First-principles data

We ran BEEF-vdW on rescaled rev-vdW-DF2 geometries on inward fluorine diffusion at Mo₃Si(110) (Si-terminated) (weakest-bound F_ads of 7 per cell (10.3 atoms nm⁻²), starting in the first 2.15 Å below the surface and ending 2.15–4.3 Å below it, both at minimum-energy sites, coadsorbates staying on the surface) (remark: not checked against measurements) and found that its effective barrier for the overall process, ZPE not included is 0.03 eV.
We ran HSE06-D3(BJ)//r²SCAN+rVV10 on the ligand transfer F* + SiBr4 → Br* + SiFBr3, which hands Br to a top In atom (originally bonded to 6 F) on InF₃ (011̄2) surface (periodic surface cell, 1.17 nm² in area) (remark: r2SCAN+rVV10 missed its lab check on barriers; a more strongly bound state lies off this path) and found that its Ea,overall (largest rise from any state to a later one, incl. desorption) is 0.33 eV.
When inward oxygen diffusion at ZrSi₂(021) (Si-terminated) (axes c < a < b, the most weakly bound atom of an adsorbed layer of 9.8 O atoms/nm² (6 per cell), with the others left on the surface, from its most stable site up to 2.58 Å deep to that 2.58 to 5.16 Å deep) is calculated with BEEF-vdW on rescaled rev-vdW-DF2 geometries (remark: not checked against measurements; metastable, as a structure with a displaced host atom lies lower), the effective barrier for the overall process, ZPE not included is 2.59 eV.
When the reaction O-H* + Y(MeCp)3 → O-Y(MeCp)2* + MeCpH (first ligand exchange) on hydroxylated bixbyite Y₂O₃(111) surface with a bridging OH density of 3.1 nm⁻² (slab model with a 1.94 nm² lateral cell) is calculated with r²SCAN+rVV10 (remark: this method missed its lab check on barriers; a higher saddle may lie on the way; the path ends above the lowest product, and the step's own rise may be far lower), the Ea,overall incl. desorption (largest energy increase from any state to a later one) is 1.49 eV.